Relaxed structures from a DFT study of the aqueous cleavage of the Ge-O bond of Ge(GeH3)3-OH (a cluster model of germanium) by HCl; 3 further explicit waters, its parts already together

They can include metastable forms and fragments. Learned potentials proposed many of the starting structures.

An intermediate (1 Cl, 4 Ge, 17 H and 4 O atoms, singlet), relaxed in B3LYP-D4 in a continuum of water:
26
pbc="F F F"
Ge 1.278 0.572 -1.741
Ge -0.132 0.728 0.253
Ge -0.497 3.014 1.037
Ge -1.204 -1.023 1.581
O 1.655 0.527 1.592
Cl 0.53 -3.012 -1.083
O -1.954 -1.515 -2.247
O -1.976 0.817 -0.994
O 2.588 -1.877 0.977
H 0.52 -0.049 -2.923
H 2.577 -0.2 -1.461
H 1.649 2.028 -2.113
H 0.861 3.678 1.34
H -1.219 3.825 -0.058
H -1.356 3.025 2.316
H -0.168 -1.968 2.206
H -2.226 -1.813 0.75
H -1.954 -0.294 2.72
H 2.07 -0.368 1.404
H -1.172 -1.996 -1.872
H -1.954 1.534 -1.649
H -2.719 -2.055 -1.998
H -2.026 -0.042 -1.516
H 2.343 1.188 1.41
H 2.555 -2.477 1.738
H 1.931 -2.247 0.333
